Calculated properties

## AuCu2 in I41/amd, (001) surface, 11.5 Å film
v2-sregTM results
DOS within ~0.2 eV of E$_{F}$: 0.269 states/eV per atom

## PdIn$_{2}$ in Fm$\bar{3}$m
TM results
DOS within ~0.2 eV of E$_{F}$: 0.379 states/eV per atom
mean carrier speed at the Fermi energy: 11.69 10⁵ m/s

## CrGa2AlO6 in R3, Pt substituting for Cr, 1 in 4
DFT (PBEsol) results
total spin magnetic moment of the cell: 10 μB
largest atomic spin magnetic moment: 2.507 μB

## MnSnSe$_{4}$, neutral $\mathrm{Se_{Sn}}$ in a sheet, periodic cell with 36 atoms
DFT (PBEsol) results
vertical distance between the top and bottom atoms: 3.058 angstrom
mean outward relaxation of the nearest neighbours around the defect: -0.072 angstrom
maximum host-atom displacement: 0.084 angstrom

## Li$_{12}$As$_{2}$BiP in Imm2
DFT (PBEsol) results
enthalpy of formation: -0.65 eV atom⁻¹

## In$_{2}$ZrF$_{6}$ in C2/m, (010) surface, 3.9 Å thick film
BEEF-vdW results
IP: 7.32 eV

## Na$_{3}$VBr$_{6}$ in C2, (100) surface, 13.4 Å thick film
r2SCAN+D3(BJ) results
remark: doubtful: it includes the strain energy of another functional's geometry
γ$_{surf}$: 0.32 J m⁻²

## SrCuCo2F8 in Cmmm, (010) surface, 10.8 Å thin film
PBEsol+U results
largest atomic spin magnetic moment: 2.814 μB

## Ti$_{6}$Ta$_{2}$Mo in P$\bar{3}$, neutral $\mathrm{V_{Ta}}$, periodic cell with 27 atoms
r2SCAN+SOC results
DOS within ~0.4 eV of E$_{F}$: 1.150 states/eV per atom

## silicon in C2/m, (100) surface, 12.0 Å thick hydrogen-passivated film
r2SCAN+rVV10 results
IP: 4.83 eV

## MgPdGa in P$\bar{6}$m2, neutral $\mathrm{Ga_{Pd}}$, periodic cell with 36 atoms
r2SCAN meta-GGA results
mean outward relaxation of the nearest neighbours around the defect: 0.018 angstrom
maximum host-atom displacement: 0.113 angstrom

## LaCoGe$_{2}$Si in Fmm2
AM05 results
DOS within ~0.4 eV of E$_{F}$: 0.366 states/eV per atom

## BeZnSn$_{2}$As$_{4}$ in I$\bar{4}$2m, neutral $\mathrm{Zn_{Sn}}$, periodic cell with 32 atoms
r2SCAN meta-GGA results
mean outward relaxation of the nearest neighbours around the defect: -0.133 angstrom
maximum host-atom displacement: 0.134 angstrom

## TiPt in P4/mmm, (110) surface, 13.8 Å thick film
DFT (PBEsol) results
γ$_{surf}$: 2.45 J m⁻²

## 1T-tin disulfide, sheet, layer count 1
r2SCAN+rVV10 results
cleaving energy: 0.26 J m⁻²

## Co$_{2}$PtNi$_{8}$ in C2/m
HSEsol results
total magnetic moment per atom: 0.97 μ_B/atom